Simulation summary

Compound	Symmetry	Case	Functional	Remark	Result
AlN	P6<sub>3</sub>mc	hexagonal wurtzite, compressive loading parallel to [2-1-10], cell otherwise free to deform	PBEsol	-	true compressive stress at 12% compression 53.3 GPa; true compressive stress at 14% compression 66.4 GPa
WSi<sub>2</sub>	I4/mmm	C11b structure, uniaxial compression along [110], all other stress components relaxed	PBEsol	-	true compressive stress at 0.8% compression 3.91 GPa; true compressive stress at 2% compression 10.1 GPa; true compressive stress at 4% compression 21.4 GPa; true compressive stress at 6% compression 33.7 GPa; true compressive stress at 8% compression 46.8 GPa; true compressive stress at 10% compression 60.5 GPa
SiC	P63mc	4H polytype, in compression along [0001], other stresses relaxed	PBEsol	-	true compressive stress at 12% compression 67.7 GPa; true compressive stress at 14% compression 76.5 GPa; true compressive stress at 16% compression 82.5 GPa; true compressive stress at 18% compression 85.1 GPa
Si	Fd-3m	under uniaxial compression along [110], all other stress components relaxed	r2SCAN	-	true compressive stress at 0.8% compression 1.42 GPa; true compressive stress at 2% compression 3.64 GPa; true compressive stress at 4% compression 7.58 GPa; true compressive stress at 6% compression 11.8 GPa; true compressive stress at 8% compression 16.1 GPa; true compressive stress at 10% compression 19.9 GPa
InP	F-43m	in compression along [110], other stresses relaxed	r2SCAN	-	true compressive stress at 0.8% compression 0.76 GPa; true compressive stress at 2% compression 1.91 GPa; true compressive stress at 4% compression 3.96 GPa; true compressive stress at 6% compression 6.17 GPa; true compressive stress at 8% compression 8.58 GPa; true compressive stress at 10% compression 11.2 GPa
TaN	P-6m2	WC-type, uniaxial compression along [10-10], other stress components relaxed	PBEsol	-	true compressive stress at 0.8% compression 4.71 GPa; true compressive stress at 2% compression 12.3 GPa; true compressive stress at 4% compression 26.0 GPa; true compressive stress at 6% compression 40.2 GPa; true compressive stress at 8% compression 55.3 GPa; true compressive stress at 10% compression 70.2 GPa
RuAl	Pm-3m	under uniaxial compression along [111], all other stress components relaxed	r2SCAN	past the first instability in r2SCAN	true compressive stress at 24% compression 231.6 GPa; true compressive stress at 26% compression 278.7 GPa; true compressive stress at 28% compression 336.3 GPa; true compressive stress at 30% compression 406.0 GPa
Ru	P6<sub>3</sub>/mmc	under uniaxial compression along [10-10], all other stress components relaxed	r2SCAN	-	true compressive stress at 0.8% compression 4.18 GPa; true compressive stress at 2% compression 10.9 GPa; true compressive stress at 4% compression 23.2 GPa; true compressive stress at 6% compression 36.5 GPa; true compressive stress at 8% compression 49.9 GPa; true compressive stress at 10% compression 61.5 GPa
MoSi2	I4/mmm	C11b structure, in compression along [100], other stresses relaxed	r2SCAN	-	true compressive stress at 0.8% compression 3.13 GPa; true compressive stress at 2% compression 7.91 GPa; true compressive stress at 4% compression 16.2 GPa; true compressive stress at 6% compression 25.1 GPa; true compressive stress at 8% compression 34.3 GPa; true compressive stress at 10% compression 42.7 GPa
SiO<sub>2</sub>	P3<sub>1</sub>21	α-quartz-type, [2-1-10] compressive loading, uniaxial stress conditions	RPBE	-	true compressive stress at 22% compression 13.9 GPa
Mo	Im-3m	under uniaxial compression along [110], all other stress components relaxed	r2SCAN	-	true compressive stress at 0.8% compression 2.36 GPa; true compressive stress at 2% compression 6.18 GPa; true compressive stress at 4% compression 12.6 GPa; true compressive stress at 6% compression 19.1 GPa; true compressive stress at 8% compression 25.2 GPa; true compressive stress at 10% compression 30.0 GPa
Ir	Fm-3m	under uniaxial compression along [100], all other stress components relaxed	r2SCAN	past the first instability in r2SCAN	true compressive stress at 10% compression 49.1 GPa; true compressive stress at 12% compression 55.3 GPa; true compressive stress at 14% compression 57.3 GPa; true compressive stress at 15% compression 56.3 GPa; true compressive stress at 16% compression 52.4 GPa
Co	P6<sub>3</sub>/mmc	under uniaxial compression along [10-10], all other stress components relaxed	RPBE	-	true compressive stress at 0.8% compression 1.97 GPa; true compressive stress at 2% compression 5.01 GPa; true compressive stress at 4% compression 10.1 GPa; true compressive stress at 6% compression 14.5 GPa; true compressive stress at 7.2% compression 16.0 GPa; true compressive stress at 7.4% compression 16.1 GPa
Ga<sub>2</sub>O<sub>3</sub>	C2/m	β-gallia structure, lattice parameters b < c < a, monoclinic angle 104°, compressed in the [100] direction with transverse and shear stresses relaxed	r2SCAN	-	true compressive stress at 0.8% compression 1.32 GPa; true compressive stress at 2% compression 3.05 GPa; true compressive stress at 4% compression 5.85 GPa; true compressive stress at 6% compression 7.86 GPa; true compressive stress at 8% compression 9.35 GPa; true compressive stress at 8.8% compression 9.44 GPa
LiTaO<sub>3</sub>	R3c	LiNbO<sub>3</sub>-type, uniaxial compression along [10-10], other stress components relaxed	RPBE	-	true compressive stress at 0.8% compression 1.43 GPa; true compressive stress at 2% compression 3.78 GPa; true compressive stress at 4% compression 7.97 GPa; true compressive stress at 6% compression 12.4 GPa; true compressive stress at 8% compression 17.1 GPa; true compressive stress at 10% compression 22.0 GPa
GaN	P6<sub>3</sub>mc	hexagonal wurtzite, compressive loading parallel to [10-10], cell otherwise free to deform	r2SCAN	-	true compressive stress at 0.8% compression 2.37 GPa; true compressive stress at 2% compression 6.01 GPa; true compressive stress at 4% compression 12.0 GPa; true compressive stress at 6% compression 17.7 GPa; true compressive stress at 8% compression 23.2 GPa; true compressive stress at 10% compression 28.3 GPa
Ta	Im-3m	under uniaxial compression along [110], all other stress components relaxed	PBEsol	-	true compressive stress at 0.8% compression 1.54 GPa; true compressive stress at 2% compression 3.73 GPa; true compressive stress at 4% compression 7.21 GPa; true compressive stress at 6% compression 9.42 GPa; true compressive stress at 8% compression 11.8 GPa; true compressive stress at 10% compression 13.9 GPa
GaAs	F-43m	under uniaxial compression along [110], all other stress components relaxed	PBEsol	-	true compressive stress at 12% compression 17.4 GPa; true compressive stress at 14% compression 20.0 GPa
C	Fd-3m	in compression along [111], other stresses relaxed	RPBE	-	true compressive stress at 29% compression 471.0 GPa; true compressive stress at 30% compression 410.4 GPa
Si3N4	P63/m	β-Si3N4-type structure, in compression along [2-1-10], other stresses relaxed	r2SCAN	the structure may change to another form before the highest stress	true compressive stress at 14.5% compression 37.5 GPa; true compressive stress at 14.8% compression 37.6 GPa; true compressive stress at 15% compression 37.8 GPa; true compressive stress at 15.2% compression 38.6 GPa; true compressive stress at 15.5% compression 39.1 GPa; true compressive stress at 15.8% compression 39.9 GPa
Al	Fm-3m	in compression along [110], other stresses relaxed	RPBE	-	true compressive stress at 0.8% compression 0.69 GPa; true compressive stress at 2% compression 1.87 GPa; true compressive stress at 4% compression 4.19 GPa; true compressive stress at 6% compression 7.32 GPa; true compressive stress at 8% compression 11.3 GPa; true compressive stress at 10% compression 16.3 GPa
NiSi	Pnma	MnP prototype, lattice parameters b < a < c, [100] compression with the remaining stresses relaxed to zero	RPBE	not well converged with the k-mesh, so an early peak may not be real	true compressive stress at 17% compression 35.9 GPa
Cu	Fm-3m	under uniaxial compression along [110], all other stress components relaxed	PBEsol	past the first instability in r2SCAN	true compressive stress at 8% compression 24.6 GPa; true compressive stress at 10% compression 35.3 GPa; true compressive stress at 12% compression 48.9 GPa; true compressive stress at 14% compression 65.5 GPa; true compressive stress at 16% compression 85.9 GPa; true compressive stress at 18% compression 110.4 GPa
NiAl	Pm-3m	under uniaxial compression along [110], all other stress components relaxed	PBEsol	-	true compressive stress at 0.8% compression 1.67 GPa; true compressive stress at 2% compression 4.05 GPa; true compressive stress at 4% compression 7.77 GPa; true compressive stress at 6% compression 11.0 GPa; true compressive stress at 8% compression 13.6 GPa; true compressive stress at 10% compression 15.2 GPa